Computed values

## 4H-SiC (P6_3mc), substitutional Ge impurity at the Si site neighboring a substitutional S impurity at the C site, on the hexagonal C and hexagonal Si sites, net moment 0 μB at charge +2 and 1 μB at charge +1
HSE results
remark: the pair isn't bound at some charges; such values missed their lab check
Franck–Condon shift d_FC in charge state +2, from the geometry of charge state +1: 0.61 eV
Huang–Rhys factor S for relaxation in charge state +2 from the geometry of charge state +1: 11
accepting-mode phonon energy ħΩ for charge state +2, along the +2/+1 configuration coordinate: 52 meV
accepting-mode phonon energy ħΩ for charge state +1, along the +2/+1 configuration coordinate: 38 meV
0 K emission peak width (FWHM) for capture of a VBM hole by the +1 charge state: 0.49 eV

## AlN, O interstitial, spin magnetic moments of 0 and 1 μB in charge states 0 and -1, respectively
HSE results
remark: one charge is never the lowest (negative U); from an extrapolated curve; such values missed their lab check
Franck–Condon shift d_FC in charge state -1, from the geometry of charge state 0: 4.55 eV

## β-Si3N4, substitutional C impurity at the Si site neighboring a substitutional Hf impurity at the Si site, μ_tot(q = +1) = 1 μB, μ_tot(q = 0) = 0 μB, q = +1 in a metastable atomic configuration
DD-r²SCAN results
remark: from an extrapolated curve; such values missed their lab check
Franck–Condon shift d_FC in charge state +1, from the geometry of charge state 0: 0.89 eV
Huang–Rhys factor S for relaxation in charge state +1 from the geometry of charge state 0: 23

## monoclinic HfO2, substitutional Ta impurity at the Hf site neighboring a H interstitial, μ_tot(q = +1) = 1 μB, μ_tot(q = 0) = 0 μB, q = +1 in a metastable atomic configuration
r²SCAN results
remark: one charge is never the lowest (negative U); from an extrapolated curve; such values missed their lab check
Franck–Condon shift d_FC in charge state 0, from the geometry of charge state +1: 3.15 eV

## zircon (ZrSiO4), H interstitial, spin magnetic moments of 0 and 1 μB in charge states +1 and 0, respectively
r²SCAN results
remark: one charge is never the lowest (negative U); from an extrapolated curve; such values missed their lab check
Franck–Condon shift d_FC in charge state 0, from the geometry of charge state +1: 0.52 eV
Huang–Rhys factor S for relaxation in charge state 0 from the geometry of charge state +1: 10

## α-Al2O3 (R-3c), substitutional Li impurity at the Al site, spin magnetic moments of 2 and 1 μB in charge states +2 and +1, respectively
HISS results
remark: from an extrapolated curve; such values missed their lab check
Franck–Condon shift d_FC in charge state +2, from the geometry of charge state +1: 1.53 eV
Huang–Rhys factor S for relaxation in charge state +2 from the geometry of charge state +1: 22

## GaAs, substitutional N impurity at the As site neighboring a missing As atom, spin magnetic moments of 0 and 1 μB in charge states +1 and 0, respectively
HSE results
remark: one charge is never the lowest (negative U); such values missed their lab check
Franck–Condon shift d_FC in charge state +1, from the geometry of charge state 0: 0.50 eV
Huang–Rhys factor S for relaxation in charge state +1 from the geometry of charge state 0: 35
accepting-mode phonon energy ħΩ for charge state +1, along the +1/0 configuration coordinate: 14 meV
Franck–Condon shift d_FC in charge state 0, from the geometry of charge state +1: 0.51 eV
Huang–Rhys factor S for relaxation in charge state 0 from the geometry of charge state +1: 35
accepting-mode phonon energy ħΩ for charge state 0, along the +1/0 configuration coordinate: 14 meV

## C (Fd-3m), Pd substitutional, spin magnetic moments of 0 and 1 μB in charge states +2 and +1, respectively
DD-r²SCAN results
remark: such values missed their lab check
Franck–Condon shift d_FC in charge state +2, from the geometry of charge state +1: 0.28 eV
Huang–Rhys factor S for relaxation in charge state +2 from the geometry of charge state +1: 7.6
accepting-mode phonon energy ħΩ for charge state +2, along the +2/+1 configuration coordinate: 37 meV
Franck–Condon shift d_FC in charge state +1, from the geometry of charge state +2: 0.28 eV
Huang–Rhys factor S for relaxation in charge state +1 from the geometry of charge state +2: 7.6
accepting-mode phonon energy ħΩ for charge state +1, along the +2/+1 configuration coordinate: 37 meV

## ZnO, substitutional Ga impurity at the Zn site neighboring a missing Zn atom, spin magnetic moments of 1 and 0 μB in charge states 0 and -1, respectively
HSE results
remark: such values missed their lab check
Franck–Condon shift d_FC in charge state 0, from the geometry of charge state -1: 0.55 eV
Huang–Rhys factor S for relaxation in charge state 0 from the geometry of charge state -1: 17
accepting-mode phonon energy ħΩ for charge state 0, along the 0/-1 configuration coordinate: 25 meV
Franck–Condon shift d_FC in charge state -1, from the geometry of charge state 0: 0.87 eV
Huang–Rhys factor S for relaxation in charge state -1 from the geometry of charge state 0: 24
accepting-mode phonon energy ħΩ for charge state -1, along the 0/-1 configuration coordinate: 32 meV

## baddeleyite (ZrO2), substitutional Mn impurity at the Zr site, spin magnetic moments of 4 and 3 μB in charge states +1 and 0, respectively
HISS results
remark: the spin is unsure; such values missed their lab check
Franck–Condon shift d_FC in charge state +1, from the geometry of charge state 0: 1.32 eV
Huang–Rhys factor S for relaxation in charge state +1 from the geometry of charge state 0: 35
accepting-mode phonon energy ħΩ for charge state +1, along the +1/0 configuration coordinate: 33 meV
Franck–Condon shift d_FC in charge state 0, from the geometry of charge state +1: 1.32 eV
Huang–Rhys factor S for relaxation in charge state 0 from the geometry of charge state +1: 35
accepting-mode phonon energy ħΩ for charge state 0, along the +1/0 configuration coordinate: 33 meV

## Ge, Al substitutional neighboring a S substitutional, spin magnetic moments of 0 and 1 μB in charge states +1 and 0, respectively
HSE results
remark: depends on the cell's size; such values missed their lab check
Franck–Condon shift d_FC in charge state +1, from the geometry of charge state 0: 0.04 eV
Huang–Rhys factor S for relaxation in charge state +1 from the geometry of charge state 0: 3.1
accepting-mode phonon energy ħΩ for charge state +1, along the +1/0 configuration coordinate: 14 meV
Franck–Condon shift d_FC in charge state 0, from the geometry of charge state +1: 0.04 eV
Huang–Rhys factor S for relaxation in charge state 0 from the geometry of charge state +1: 2.7
accepting-mode phonon energy ħΩ for charge state 0, along the +1/0 configuration coordinate: 13 meV

## AlAs, missing Al atom, spin magnetic moments of 2 and 1 μB in charge states -1 and -2, respectively
HISS results
remark: the spin is unsure; such values missed their lab check
Franck–Condon shift d_FC in charge state -1, from the geometry of charge state -2: 0.33 eV
Huang–Rhys factor S for relaxation in charge state -1 from the geometry of charge state -2: 21
accepting-mode phonon energy ħΩ for charge state -1, along the -1/-2 configuration coordinate: 15 meV
Franck–Condon shift d_FC in charge state -2, from the geometry of charge state -1: 0.39 eV
Huang–Rhys factor S for relaxation in charge state -2 from the geometry of charge state -1: 24
accepting-mode phonon energy ħΩ for charge state -2, along the -1/-2 configuration coordinate: 15 meV